When silver at the Σ17 (530)[001] symmetric tilt boundary of bcc Mo (one solute per 0.87 nm² of GB, occupying the most loosely packed Mo site) is calculated with r2SCAN (remark: this method missed its lab check), the E_seg vs. substitutional solute in bulk Mo (E_seg < 0: segregation favored) is -0.81 eV.